{"formula": "interstitial H in a stack of amorphous HfO2 between TiN(001) electrodes with 5.2 more O per nm²", "case": "2.4 Å from the electrode's outer plane at interface 1, 8.6×10¹³ per cm²", "xc": "HSE06", "remark": "one site in one model", "number of electrons donated to the metal gate by the defect, Bader partitioning": 0.32, "Bader charge on H [e]": 0.59}
{"formula": "oxygen vacancy in an orthorhombic Hf0.5Zr0.5O2 capacitor with TiN(111) electrodes and 5.6 additional oxygen atoms per nm²", "case": "site bound to 1 Hf and 2 Zr in the o-Hf0.5Zr0.5O2 layer, 8.8 Å away from the electrode's terminating plane at interface 2, defect density 6.3 × 10¹³ cm⁻²", "xc": "r²SCAN", "remark": "one site in one model", "number of electrons donated to the metal gate by the defect, Bader partitioning": 0.01, "shortest Hf-Zr distance across the vacancy [Å]": 3.47}